Calculated properties

crystal & space group & method & result \\
\hline
AlNpO3 & R-3c & r2SCAN+U & O 2p orbital occupancy per atom 5.0; occupied O 2p band center relative to the valence band maximum -4.60 eV \\
Ti2W2Rh & I4/mmm, #139 & DFT-r2SCAN & principal component of the electric field gradient at the rhodium site -7.35 ×10²¹ V/m²; η of the EFG at Rh 0.00 \\
Sr2Au3Ga4Sb & P-4m2, #115 & DFT-r2SCAN & theoretical band gap with SOC 0.00 eV \\
Ag4ZrS4 & I-42m, #121 & DFT-r2SCAN & ratio of bulk to shear moduli (K/G) 3.27; longitudinal wave velocity 3.57 km/s; shear wave velocity 1.67 km/s; average sound velocity 1.88 km/s; θD 196 K; minimum lattice thermal conductivity 0.47 W/mK \\
Ba2HfO2S2 & I4/mmm, #139 & DFT-r2SCAN & splitting of the top two valence bands 0.00 eV \\
Sb4(P2Se6)3 & P21/c, #14 & r2SCAN+rVV10 & mean atoms-in-molecules (AIM) charge on Sb 1.06 e; mean atoms-in-molecules (AIM) charge on P 0.40 e; mean atoms-in-molecules (AIM) charge on Se -0.37 e \\
ScRuPtIn & F-43m & DFT-r2SCAN & g(EF) 0.14 per eV per atom \\
LiAgRhF6 & P-31c, #163 & DFT-r2SCAN & theoretical energy gap 0.00 eV \\